Calculated properties

amorphous-phase InGaZnO4, In atom (bonded to 5 O; 3.62 Å from the defect) at interstitial H (charge +1; as a hydroxyl; nearest metals In at 2.5 Å, In at 2.7 Å, In at 2.7 Å, Ga at 2.7 Å and Ga at 2.8 Å); r2SCAN (remark: such values missed their lab check, which had only other elements; a learned potential made the glass); ¹¹⁵In NMR quadrupolar coupling parameter C_Q 204 MHz; asymmetry parameter of the nuclear quadrupole interaction 0.71